{"compound": "tetragonal Ni8W", "space_group": "#139", "method": "optB88-vdW", "D(E) averaged from about 0.2 eV below to about 0.2 eV above EF [states/eV per atom]": 1.187}
{"compound": "tetragonal NbHf4C4", "space_group": "#87", "system": "(001) in-plane biaxial strain of -1%", "method": "r²SCAN", "out-of-plane strain normal to (001) [%]": 0.682}
{"compound": "tetragonal Bi3S3Se2", "space_group": "#139", "method": "DFT-LDA", "remark": "doubtful: this method may have relaxed the cell to another structure than the given one", "D(E) averaged from about 0.4 eV below to about 0.4 eV above EF [states/eV per atom]": 0.418}
{"compound": "monoclinic SnHgAg2S3Se", "space_group": "#7", "method": "WC", "remark": "doubtful: it includes the strain energy of another functional's geometry", "energy relative to the Cm ordering [meV atom⁻¹]": 69.03}
{"compound": "orthorhombic Ir2MnTa", "space_group": "#47", "system": "(001) in-plane biaxial strain of -0.75%", "method": "GGA-PBEsol", "remark": "not the ground state", "volume per atom [Å³/atom]": 14.1}
{"compound": "rhombohedral Zr6O3N", "space_group": "#155", "system": "R32 chemical order, 0% hetero-pairs", "method": "r²SCAN", "ΔHf [eV per atom]": -2.17}
{"compound": "cubic Fe7Mn", "space_group": "#229", "method": "PET-OMat-S (machine-learned potential)", "ΔHf [eV per atom]": 0.03}
{"compound": "rhombohedral Zr2Hf2N3", "space_group": "#160", "system": "uniaxial strain ε = -0.8% along [0001]", "method": "PET-MAD-S 1.6 (machine-learned potential)", "volume per atom [Å³/atom]": 13.5}
{"compound": "cubic Fe2MnSi", "space_group": "#225", "method": "optPBE-vdW", "D(E) averaged from about 0.4 eV below to about 0.4 eV above EF [states/eV per atom]": 0.816, "spin polarisation near the Fermi level [%]": 85.90, "highest spin moment of any atom [μB]": 2.439}
{"compound": "hexagonal tungsten carbide", "space_group": "#187", "method": "MS1", "D(E) averaged from about 0.2 eV below to about 0.2 eV above EF [states/eV per atom]": 0.139}
{"compound": "monoclinic GaAlSSe2", "space_group": "#8", "system": "Cm chemical order, 57% hetero-pairs", "method": "r²SCAN", "directional harmonic mean hole mass ⟨1/mh*⟩⁻¹ [m₀]": 1.184, "energy relative to the Cc ordering [meV atom⁻¹]": -1.039}
{"compound": "trigonal Zn3Hg3SSe5", "space_group": "#156", "method": "PET-MAD-S 1.6 (machine-learned potential)", "VRH shear modulus G [GPa]": 19.49, "VRH Young's modulus [GPa]": 52.15, "elastic constant C11 [GPa]": 76.64, "elastic constant C12 [GPa]": 40.49, "elastic constant C13 [GPa]": 36.41, "elastic constant C33 [GPa]": 106.5}
{"compound": "Zr6CN5", "space_group": "C2/m", "system": "+1% uniaxial strain along [010]", "method": "SevenNet-0 (machine-learned potential)", "strain energy [meV atom⁻¹]": 0.999, "tension-positive uniaxial stress [GPa]": 2.562}
{"compound": "1T-palladium diselenide", "space_group": "#164", "system": "relaxed from the octahedral 1T phase", "method": "r²SCAN-L", "remark": "doubtful: it includes the strain energy of another functional's geometry", "energy difference ΔE with respect to the Pnnm phase [meV atom⁻¹]": -33.47}
{"compound": "Ba5YC6", "space_group": "C2/m", "method": "MACE-MPA-0 (machine-learned potential)", "ΔHf [eV per atom]": 1.11}
{"compound": "orthorhombic CuNiLa2Si4", "space_group": "#38", "system": "(001) in-plane biaxial strain of +1.2%", "method": "r²SCAN", "a [angstrom]": 4.151, "length of lattice vector b [angstrom]": 4.301, "cell length c [angstrom]": 16.65, "calculated density [g/cm³]": 5.726, "⟨dNN⟩ [angstrom]": 2.557, "shortest Cu–neighbor distance in the first coordination shell [angstrom]": 2.374}